Computed values

## ordered W0.5Mo0.5Se2 in P-6m2, hexagonal
r²SCAN+rVV10 results
me* in the ab plane: 0.61 mₑ
electron effective mass along the c axis: 0.58 mₑ

## Fe2Ba4S4I5 in I4/m, tetragonal
r²SCAN+rVV10 results
me* in the ab plane: 2.9 mₑ
electron effective mass along the c axis: 3.2 mₑ

## VO(H2PO2)2·H2O in C2/c, monoclinic
r²SCAN+U+rVV10 results
me* (⊥ bc): 6.5 mₑ
electron effective mass along the c axis: 29 mₑ
electron mass parallel to the b-axis: 39 mₑ

## VTaO4 in C2/m, monoclinic
r²SCAN+U results
effective electron mass at 4° to the c direction: 5.3 mₑ
electron mass parallel to the b-axis: 6.0 mₑ
effective mass of conduction electrons along a direction inclined 4° to the reciprocal lattice vector a*: 22 mₑ

## TaAsO4 in P-1, triclinic
DFT-r2SCAN results
effective mass mn* for electrons 9° away from [11−1]: 1.4 mₑ
effective mass mn* for electrons 14° away from [1−1−1]: 1.7 mₑ
effective mass mn* for electrons 23° away from [111]: 2.9 mₑ

## CrTlP2O7 in P2_1/c, monoclinic
r²SCAN+U results
electron mass parallel to the b-axis: 2.2 mₑ
effective electron mass in the a direction: 7.0 mₑ

## AgPmBaTe3 in Cmcm, orthorhombic
r²SCAN+rVV10 results
effective electron mass in the a direction: 0.33 mₑ
electron effective mass along the c axis: 0.95 mₑ
electron mass parallel to the b-axis: 0.96 mₑ

## Sr3Tl2I8 in C2/m, monoclinic
r²SCAN+rVV10 results
effective mass mn* for electrons 24° away from [101]: 0.42 mₑ
electron mass parallel to the b-axis: 0.59 mₑ
effective mass mn* for electrons 17° away from [10−1]: 2.3 mₑ

## Sm2CN3Cl in Cmmm, orthorhombic
DFT-r2SCAN results
electron mass parallel to the b-axis: 0.69 mₑ
electron effective mass along the c axis: 0.82 mₑ
effective electron mass in the a direction: 0.85 mₑ

## PtCs5O2Se in P4/mmm, tetragonal
r²SCAN+rVV10 results
me* in the ab plane: 12 mₑ
electron effective mass along the c axis: 4.5 mₑ

## NpY2N4 in Pbam, orthorhombic
DFT-r2SCAN results
electron effective mass along the c axis: 0.87 mₑ
effective electron mass in the a direction: 0.91 mₑ
electron mass parallel to the b-axis: 9.1 mₑ

## LaCsO2 in R-3m, rhombohedral
DFT-r2SCAN results
me* in the ab plane: 0.49 mₑ
electron effective mass along the c axis: 0.74 mₑ